First-principles data

Task: estimate the SevenNet-0 (machine-learned potential) result for KAsSeO$_{6}$ (P312, no. 149).
Answer: bulk modulus 65 GPa